{"formula": "W2MoS4Se2", "sg": "Cm", "case": "2D form, 1 layer", "xc": "PBE+D3(BJ)", "remark": "doubtful", "conduction band minimum below the vacuum level [eV]": 4.07}
{"formula": "zinc-blende gallium nitride", "sg": "F-43m", "case": "(110) surface plane, 7.9 Å film", "xc": "PBE0@PBE", "conduction band minimum below the vacuum level [eV]": 3.55, "expt.": "GaN (P63mc): electron affinity = 4.1 eV"}
{"formula": "CsSbO2", "sg": "C2/c", "case": "(001) surface plane, 4.7 Å film", "xc": "HSE06@PBE", "conduction band minimum below the vacuum level [eV]": 1.65}
{"formula": "cadmium selenide", "case": "(10-10) slab, about 11 Å thick, with Te for the outermost Se", "xc": "r²SCAN", "conduction band minimum below the vacuum level [eV]": 4.17}
{"formula": "HfNF", "sg": "Pmn21", "case": "(100) surface, 8.3 Å film", "xc": "PBE", "conduction band minimum below the vacuum level [eV]": 2.40}
{"formula": "GaAl2As3", "sg": "Imm2", "case": "(100) surface, 4.1 Å film", "xc": "LDA", "conduction band minimum below the vacuum level [eV]": 3.74}
{"formula": "Cu2WP2Cl2", "sg": "Fmm2", "case": "2D form, 1 layer", "xc": "PBE0", "remark": "doubtful", "conduction band minimum below the vacuum level [eV]": 3.07}
{"formula": "tetragonal rutile tin dioxide", "case": "(100) surface plane, 9.5 Å film", "xc": "LDA", "conduction band minimum below the vacuum level [eV]": 6.76, "expt.": "SnO2 (P42/mnm): electron affinity = 4.3 eV"}